Simulation summary

protonolysis channel of the gas-phase In(CH₃)₃ + (CH₃)₂NNH₂ reaction leading to In(CH₃N(CH₃)NH)(CH₃)₂ + CH₄; ωB97M-V//ωB97X-D3(BJ); Eckart κ(T) for the highest transition state at T = 100 °C: 6.7; Eckart κ(T) for the highest transition state at T = 200 °C: 2.9; Eckart κ(T) for the highest transition state at T = 300 °C: 2; Eckart κ(T) for the highest transition state at T = 400 °C: 1.7
a-As$_2$Se$_3$, reaction As-As + HF → As-F + H-As of one molecule with one As-As bond, one selected 2.55 Å bond with a low TS, the attacked As bonded to 2 Se and 1 As, the leaving As bonded to 2 Se and 1 As at 101° and 103° to the bond; PBE0-D3(BJ) on r²SCAN+rVV10 geometries (remark: not checked against measurements; a learned potential made the glass); reactant complex energy with respect to the isolated molecule and the empty glass: -0.43 eV
NiSi$_2$ (space group Fm$\bar{3}$m, No. 225), Ag hopping between interstitial positions; r2SCAN (remark: not checked against measurements); 3D migration barrier: 1.03 eV; formation energy of the highest transition state for Ag migration, referenced to bulk Ag: 5.69 eV
aqueous HF + H₃O⁺ etch step on an oxidized Nb nitride surface (cluster NbO(OH)₂-NHNbO(OH)₂, Nb-N bond broken), 3 further explicit waters, etchant at 1 mol/L, its parts already together, a path on which the metal first binds the new group; r²SCAN-D4/SMD//B3LYP-D4 (remark: this method missed its lab check; the change with temperature is unreliable; the metal has fewer neighbors than in many solids, so may react far more easily than its film; the metal may hold too few waters; ωB97M-V's barriers on metals are below measured ones; forms with a further bridge, which can be much lower, were left out); decadic logarithm of the Eyring–Polanyi rate per bond in s⁻¹ at 80 °C with the pre-formed etchant complex at 1 mol dm⁻³: 8.2